Calculated properties

Ca3In2Al in Cmmm (keeping the Ca3In2Sn lattice) was studied in r²SCAN+rVV10, where its density of states within about 0.2 eV of the Fermi level equals 0.423 states/eV per atom.